DFT results

BLYP predicts that a neutral O interstitial in CaSn2Sb (space group P4/mmm) (32-atom cell) has a near-Fermi-level density of states (DOS, window half-width ≈ 0.4 eV) of 0.470 states/eV per atom. r²SCAN predicts that a Mn_{Cu} center in Al9Cu2Pt4 (space group P-1, No. 2) (sublattice concentration 1/4) has a near-Fermi-level density of states (DOS, window half-width ≈ 0.4 eV) of 0.238 states/eV per atom. r²SCAN predicts that a neutral V_{Ca} center in AlCa2LaN (space group P4/mmm, No. 123) (calculated in a cell of 30 atoms) has a near-Fermi-level density of states (DOS, window half-width ≈ 0.4 eV) of 0.710 states/eV per atom. GAM gives a neutral V_{Ni} center (site 1 of 3) in AgAl8Ni6Pt (space group Cmmm, No. 65) (calculated in a cell of 32 atoms) a near-Fermi-level density of states (DOS, window half-width ≈ 0.4 eV) of 0.390 states/eV per atom. HSE06 predicts that HfN8Sc6Ti3 (space group Cm, No. 8) has a near-Fermi-level density of states (DOS, window half-width ≈ 0.4 eV) of 0.269 states/eV per atom and a mixing energy relative to Sc3Hf2N4 and Sc3Ti2N4 in the R-3m structure of 6.558 meV/atom. PBEsol predicts that a neutral Pt_{La} center in In3La3Pt2 (space group P-62m, No. 189) (calculated in a cell of 24 atoms) has a near-Fermi-level density of states (DOS, window half-width ≈ 0.4 eV) of 0.682 states/eV per atom. vdW-DF3-opt1 gives HfWSi (space group Pnma) a near-Fermi-level density of states (DOS, window half-width ≈ 0.4 eV) of 0.405 states/eV per atom. MVS gives GeHf3Si2Ti3 (space group P31m, No. 157) a near-Fermi-level density of states (DOS, window half-width ≈ 0.4 eV) of 0.516 states/eV per atom. PBEsol gives CrMoPt6 (space group P-6m2) (remark: doubtful: two programs disagree under PBEsol) a near-Fermi-level density of states (DOS, window half-width ≈ 0.4 eV) of 1.097 states/eV per atom, a largest local spin magnetic moment μ_spin of 2.767 Bohr magnetons and a mixing energy relative to MoPt3 and CrPt3 in the P63/mmc structure of -7.193 meV/atom. r²SCAN+SOC gives a neutral H_{i} center in Ga2Pt9Y (space group P4/mmm, No. 123) (calculated in a cell of 24 atoms) a near-Fermi-level density of states (DOS, window half-width ≈ 0.4 eV) of 0.497 states/eV per atom. WC predicts that a neutral In_{Cu} center (site 3 of 3) in Cu9In2Zr (space group R-3m, No. 166) (calculated in a cell of 36 atoms) has a near-Fermi-level density of states (DOS, window half-width ≈ 0.4 eV) of 0.407 states/eV per atom. optB88-vdW gives Au5In (space group R32) (remark: doubtful) a near-Fermi-level density of states (DOS, window half-width ≈ 0.4 eV) of 0.331 states/eV per atom.